- otherwise H-saturated Si(001)(2×1), reaction GeH3* + H* → GeH2* + H2(g) (elimination from an adsorbed fragment; the group's H leaves with the other site's H) at neighbouring atoms of two dimers in one row (Si-GeH3 and Si-H), surface cell area 2.36 nm²: RPBE//r2SCAN+rVV10 (remark: not checked against measurements) ΔE to the non-interacting products (reaction energy) 0.90 eV, ΔE_rxn (adsorbed products, before desorption) 0.95 eV, desorption energy of the volatile product -0.06 eV
- amorphous InGaZnO_x (In/Ga/Zn molar ratio 1/3/2), In atom (neighbours O at 2.08, 2.11, 2.11, 2.14, 2.26 and 2.27 Å; nearest metal Ga at 3.08 Å; 5.13 Å from the defect) at an O vacancy holding one H (charge 0; as H on metal; the missing O was bonded to 1 In, 1 Ga and 1 Zn; nearest metals Zn at 1.8 Å, Ga at 1.8 Å, In at 2.5 Å, Ga at 3.1 Å and Zn at 3.2 Å): LAK on r2SCAN geometries (remark: a learned potential made the glass; this form is never the stable one in HSE06) integrated s spin density within the atom's PAW sphere 0.002 electrons, p contribution to the atom's net spin in its projector augmented-wave (PAW) sphere 0.002 electrons, spin-up minus spin-down d occupation in the atom's PAW sphere 0.001 electrons
- α-cristobalite SiO2(101) with 4.9 F per nm², etch step (*O)3SiF + Cl(g) → (*O)2SiClF + *O• (Cl• breaking the Si-O back bond, from the Si side), 1.63 nm² cell: HSE06-D3(BJ)//r2SCAN+rVV10 (remark: this method missed its lab check on barriers; a lower path may exist; semilocal DFT tends to lower or remove radicals' barriers; without the halogen atom's spin-orbit coupling) transition-state energy relative to the separated reactants 1.43 eV
- V_O near the a-HfO2/a-InGaZn4O7 interface, with the Fermi level at the a-InGaZn4O7 VBM and O2 molecules as reference state, 3.7 Å into a-HfO2 from interface 1, 3 hafnium neighbors: HISS (remark: one site in one model; the defect moves or rebonds away from this site; not converged with the cell's size; a lower structure may be missing; not checked against measurements) formation energy for a defect charge of +2 -4.22 eV
- a single Ir adatom on Ir(111) with Mg in a quarter of its top layer: transition-state theory on PBEsol with r2SCAN+rVV10's prefactor (remark: not checked against measurements; the added element's arrangement is assumed) hopping rate per path in the easiest direction at 25 °C 9.2e-12 s⁻¹, hopping rate per path in the easiest direction at 100 °C 4.7e-07 s⁻¹, hopping rate per path in the easiest direction at 250 °C 0.11 s⁻¹, hopping rate per path in the easiest direction at 400 °C 100 s⁻¹
- 4H-SiC in P63mc, Cr on Si's site, 4H polytype, charge +1, spin 1/2, on the hexagonal site of Si, about C1 symmetry, nucleus: Si with 4 C at 1.87 to 1.91 Å, 3.11 Å from the atom with the most spin: HSE06 (remark: the isotropic part lacks core polarization) A_iso(²⁹Si) -25.4 MHz, anisotropic part b of the silicon-29 hyperfine interaction (where A∥ = a + 2b) -2.22 MHz
- Ru in No. 225, substitutional Sb on the Ru site at the (111) intrinsic stacking fault: r2SCAN (VASP) (remark: not checked against measurements; the reference site may not be converged) E_seg at the site nearest the fault plane, negative for binding 0.781 eV, segregation energy at the lowest-energy site near the fault (negative = bound) -0.052 eV
- Mg2Ir5GeB2 in No. 127, r²SCAN geometry: LAK + Boltzmann transport with a constant mean free path (remark: not checked against measurements) three-axis average of the transverse orbital MR at a field-mean free path product of 100 T nm 3.6 %, three-axis average of the transverse orbital MR at a field-mean free path product of 1000 T nm 84 %, orbital contribution to the longitudinal magnetoresistance at Bλ = 100 T nm, averaged over x, y and z 2.4 %, orbital contribution to the longitudinal magnetoresistance at Bλ = 1000 T nm, averaged over x, y and z 45 %
- SiF(ads) on Rh(211), 1.07 nm² surface supercell: optB88-vdW//rev-vdW-DF2 (remark: the surface itself rearranges) E_f/adsorbate (mean) at 12.2 per nm², gas references HF, SiH4 and H2 -2.79 eV
- Σ9 (111)/(-1-15)[1-10] asymmetric tilt grain boundary in fluorite CoSi2: r²SCAN (remark: not checked against measurements; may include another fault beside the boundary; a lower structure may exist) separation work 3.08 J m-2
- clean (001) surface of monoclinic WO3, ordered monolayer of the phosphonic acid C8H19O3P (R-PO(OH)2 → RPO3H* + H*, R = octyl, H* on a surface anion), 3.69 × 10¹⁴ molecules/cm², 2 per cell: optB88-vdW on rev-vdW-DF2 geometries (remark: not checked against measurements; protons moved, so the layer isn't quite the equation's product) reaction energy per molecule relative to the uncoated surface and gas-phase molecules (negative = favorable) -2.89 eV
- (100)-oriented Si0.5Ge0.5 with a 2×1 surface whose dimer atoms each carry one H, etch step (*Ge)2Si(OH)2 + H2O(g) → (*Ge)Si(OH)3 + *GeH (H2O breaking the Si-Ge back bond; once the site has reacted with 1 H2O), 1.22 nm² slab cell, reaction at the Si with starting bonds of 1.64 and 1.65 Å to O and 2.38 and 2.39 Å to Ge, of which the 2.38 Å one is cleaved: rev-vdW-DF2//r2SCAN+rVV10 (remark: r2SCAN+rVV10 missed its lab check on barriers; one random arrangement of the alloy) E_act (adsorbed reactants → TS) 1.08 eV, transition-state energy relative to the separated reactants 0.60 eV, reverse barrier 1.23 eV
- MgF2 (110), ligand transfer F* + BCl3 → Cl* + BFCl2, which hands Cl to a top Mg atom (originally bonded to 5 F), surface unit cell of 1.58 nm²: RPBE//r2SCAN+rVV10 (remark: r2SCAN+rVV10 missed its lab check on barriers; no saddle was found; the ligand ends on another atom) E(TS) − E(adsorbed state) -0.26 eV
- zinc-blende GaAs in F-43m, vacancy of As, charge 0, spin 1/2, about Cs symmetry, nucleus: Ga with 4 As at 2.45 to 2.46 Å, 4.14 Å from the atom with the most spin, mean of 2 alike: r2SCAN on HSE06 geometries (remark: this charge is never the stable one) net spin within the atom's Voronoi cell 0.027 electrons
- the gas-phase dissociation AlBr3(SMe2)⁺ → AlBr2(SMe2)⁺ + Br: ωB97M-V//ωB97X-D3(BJ) (remark: not checked against measurements) energy of dissociation at 0 K 0.98 eV
- gas-phase ion-pair formation e⁻ + GeCpMe3 → GeMe3⁺ + Cp⁻ + e⁻: ωB97M-V//ωB97X-D3(BJ) (remark: not checked against measurements) thermochemical reaction threshold ΔE(0 K) 7.21 eV